Computed values

bare (100) surface of MgO, etch step Br2(g) → Br (on 1 Mg) + Br (on 1 O) (Br2 breaking its Br-Br bond), 1.41 nm² surface cell by rev-vdW-DF2//r2SCAN+rVV10 (remark: not checked against measurements; the product is barely a minimum) → reverse barrier -0.04 eV
an O vacancy near the interface of amorphous SiO2 on amorphous InGaZnO4, 3.3 Å into the amorphous InGaZnO4 from interface 1, total charge +1, reaction: H in the O vacancy → the vacancy + H on a nearby anion by HISS (remark: one path at one site in one model; not checked against measurements) → reverse barrier 1.52 eV
SiO2(101) surface (α-cristobalite) bearing 4.9 OH/nm² as single silanols, reaction O-Hf(C5H5)(NMe2)2* + H2 → O-HfH(C5H5)(NMe2)* + HNMe2 (co-reactant's ligand exchange; following O-H* + HfCp(NMe2)3 → O-Hf(C5H5)(NMe2)2* + HNMe2; the grafted Hf is bonded to one O of the surface), 1.63 nm² surface cell by ωB97M-V//r2SCAN+rVV10 (remark: r2SCAN+rVV10 missed its lab check on barriers; a lower path may exist; other bonds change too) → reverse barrier (from the adsorbed products) 1.18 eV, overall barrier (largest rise from any state to a later one, desorption included) 1.14 eV
OH-terminated 4H-SiC(0001) (one OH per surface Si atom), etch step (*C)3Si(OH) + HBr(g) → (*C)3SiBr + H2O(g) (HBr replacing OH), 0.98 nm² surface cell by HSE06-D3(BJ)//r2SCAN+rVV10 (remark: r2SCAN+rVV10 missed its lab check on barriers; a higher saddle may lie on the way; on the hexagonally stacked one of this polytype's two terraces; the saddle covers only a later part of the step; the saddle covers only part of the step; the saddle may be that of another motion) → reverse barrier (from the adsorbed products) 2.33 eV
F-terminated β-Ga2O3(010) (11.6 F/nm²), ligand transfer F* + HI → I* + HF, which hands I to a top Ga atom (originally bonded to 3 F and 2 O), 1.37 nm² surface cell by ωB97M-V//r2SCAN+rVV10 (remark: r2SCAN+rVV10 missed its lab check on barriers; a higher saddle may lie on the way; the saddle covers only a later part of the step; the saddle covers only part of the step; the saddle may be that of another motion; the surface is metastable, as it has a lower form) → reverse barrier (from the adsorbed products) 0.57 eV
clean (-111)-oriented slab of monoclinic HfO2, etch step PF3(g) → F (on 1 Hf) + PF2 (on 2 Hf and 1 O) (PF3 breaking its P-F bond), 1.31 nm² surface cell by RPBE//r2SCAN+rVV10 (remark: not checked against measurements; the path starts from an adduct; the saddle covers only a later part of the step; the saddle covers only part of the step) → reverse barrier 0.16 eV
V_O near the orthorhombic Hf0.5Zr0.5O2(100)/amorphous Al2O3 interface, 0.0 Å into the amorphous Al2O3 from interface 1, total charge +1, reaction: H in the O vacancy → the vacancy + H on a nearby anion by hybrid DFT (HSE06) (remark: one path at one site in one model; the products have a lower arrangement; not checked against measurements) → reverse barrier 0.12 eV, reaction energy (final less initial state) 2.56 eV
threefold-coordinated Si atom (two Si neighbors, one Ge neighbor, one dangling bond) near the interface of nitrided SiO2 on Si0.75Ge0.25(110) strained to the in-plane lattice constant of Si, 0.6 Å into the Si0.75Ge0.25 from interface 1, total charge 0, reaction: Si• + H2 → Si-H + H by hybrid DFT (HSE06) (remark: one path at one site in one model; the released atom ends up bonded, not free; an end point may not be fully relaxed; more than one step, with one saddle converged; the path dips below its end; this method missed its lab check) → reverse barrier 0.65 eV
GaN(10-10), with one OH on each top Ga and one H on each top N, etch step *Ga + *OH + HF(g) + HF(g) → *Ga-F + HF(g) + H2O(g) (HF turning OH into H2O, with a second HF as the proton's relay), 0.99 nm² cell by r2SCAN+rVV10 (remark: not checked against measurements; a higher saddle may lie on the way; the saddle covers only a later part of the step; the saddle covers only part of the step) → reverse barrier (from the adsorbed products) 0.09 eV
W(110) with 0.9 Br per nm² on its terrace, etch step *WBr + *Br → WBr2(g) (the W is an adatom, and takes Br from the terrace), 1.13 nm² cell by r2SCAN+rVV10 (remark: not checked against measurements; a higher saddle may lie on the way) → reverse barrier (from the adsorbed products) 0.44 eV
an As dangling bond (backed by one As, one Ga and one In) near the interface of Al2O3 on As-terminated In0.5Ga0.5As(001), 1.4 Å into the In0.5Ga0.5As from interface 2, the lower As-terminated (001) face of In0.5Ga0.5As against Al2O3, total charge 0, reaction: As-H → bare As + H in a nearby bond by RPBE (remark: one path at one site in one model; the bonds that change differ from those named; not checked against measurements) → reverse barrier 1.23 eV
V_O near the a-HfO2/a-InGaZnO4 interface, 0.5 Å into the amorphous InGaZnO4 from interface 2, total charge 0, reaction: the O vacancy + H2 → 2 H on its cations by hybrid DFT (HSE06) (remark: one path at one site in one model; the H2 is bound to the site; not checked against measurements) → reverse barrier 0.71 eV
Si(001) surface covered with Si2N2O, Si dangling bond (backed by three Si, a centre of the Pb family) near the interface, 0.8 Å into the Si from interface 1, total charge 0, reaction: Si-H → H in one of that atom's back bonds by DFT (r2SCAN) (remark: one path at one site in one model; the products have a lower arrangement; the same calculation in HSE06 missed its lab check) → reverse barrier 0.03 eV, reaction energy (final less initial state) 1.64 eV
a regular Zr-O bond near the interface of amorphous ZrO2 on amorphous SiO2, 2.1 Å into the amorphous ZrO2 from interface 1, total charge 0, reaction: Zr-O + H2O → Zr-OH + H-O by DFT (r2SCAN) (remark: one path at one site in one model; the bonds that change differ from those named; an end point may not be fully relaxed; may include a change elsewhere in the stack; more than one step, with one saddle converged; the path dips below its end; not checked against measurements) → reverse barrier 0.49 eV
H-terminated Ge(111), reaction SnH4(g) + H* → SnH3* + H2(g) (exchange with a surface group; the two bonds swap partners) at a surface Ge atom, 1.25 nm² surface cell by HSE06-D3(BJ)//r2SCAN+rVV10 with a CCSD(T) cluster correction (remark: not checked against measurements; other bonds change too; the product isn't quite the equation's) → reverse barrier (from the adsorbed products) 1.56 eV
OH-terminated α-Al2O3(0001) with a bridging-OH coverage of 15.3 per nm², reaction O-H* + ZrCl4 → O-ZrCl3* + HCl (first ligand exchange), 1.37 nm² surface cell by RPBE//r2SCAN+rVV10 (remark: r2SCAN+rVV10 missed its lab check on barriers; other bonds change too) → reverse barrier (from the adsorbed products) 0.97 eV
V_O near the a-Al2O3/a-InGa3Zn2O8 interface, 0.8 Å into the amorphous InGa3Zn2O8 from interface 2, total charge 0, reaction: the O vacancy + H2 → 2 H on its cations by DFT (r2SCAN) (remark: one path at one site in one model; not checked against measurements) → reverse barrier 1.38 eV
Ru(0001) with a terrace Br coverage of 1.0 nm⁻², etch step *RuBr + *Br → RuBr2(g) (the Ru is an adatom, and takes Br from the terrace), 1.01 nm² surface cell by RPBE//r2SCAN+rVV10 (remark: not checked against measurements; a higher saddle may lie on the way) → reverse barrier (from the adsorbed products) 0.29 eV
vacant O site near the amorphous HfO2/monolayer WSe2 interface, 2.0 Å into the amorphous HfO2 from interface 1, total charge +2, reaction: H in the O vacancy + H on a nearby anion → the vacancy + H2 by r2SCAN+rVV10 (remark: one path at one site in one model; not checked against measurements) → reverse barrier 0.24 eV
undercoordinated In with one dangling bond, two bonds to P and one to O near the interface of Al2O3-capped, In-terminated InP(001), 0.4 Å into the InP from interface 2, the lower cation-terminated (001) face of InP against Al2O3, total charge 0, reaction: In-H → bare In + H in a nearby bond by DFT (r2SCAN) (remark: one path at one site in one model; the bonds that change differ from those named; the products have a lower arrangement; not checked against measurements) → reverse barrier 0.91 eV, reaction energy (final less initial state) 0.29 eV
hydroxylated tetragonal SrTiO3(001), SrO-ended, with 3.3 OH that bridge two Sr and 3.3 lattice OH per nm², etch step *Sr + *OH + HF(g) + H2O(g) → *Sr-F + H2O(g) + H2O(g) (HF turning OH into H2O, with H2O as the proton's relay, with its F going to Sr), 1.21 nm² surface cell by HSE06-D3(BJ)//r2SCAN+rVV10 (remark: not checked against measurements; a higher saddle may lie on the way; the saddle covers only a later part of the step; the saddle covers only part of the step; the saddle may be that of another motion; the surface is metastable, as it has a lower form) → reverse barrier (from the adsorbed products) 0.01 eV
otherwise hydrogen-terminated Si(001) 2x1 surface, reaction GeH3* + H* → GeH2* + H2(g) (elimination from an adsorbed fragment; the group's H leaves with the other site's H) at the two atoms of one dimer (Ge-GeH3 and Ge-H), 2.36 nm² surface cell by RPBE//r2SCAN+rVV10 (remark: not checked against measurements; may be too high, as the path was followed without spin; the path's product lies well above the lowest) → reverse barrier (from the adsorbed products) 0.02 eV, overall barrier (largest rise from any state to a later one, desorption included) 1.84 eV
V_O near the a-Al2O3/a-InGaZnO4 interface, 2.4 Å into the amorphous InGaZnO4 from interface 1, total charge 0, reaction: the O vacancy + H2 → 2 H on its cations by r2SCAN+rVV10 (remark: one path at one site in one model; the H2 is bound to the site; may include a change elsewhere in the stack; not checked against measurements) → reverse barrier 1.51 eV
V_O near the a-ZrO2/a-Al2O3 interface, 0.1 Å into the amorphous Al2O3 from interface 1, total charge +1, reaction: H in the O vacancy → the vacancy + H on a nearby anion by hybrid DFT (HSE06) (remark: one path at one site in one model; an end point may not be fully relaxed; not checked against measurements) → reverse barrier 0.66 eV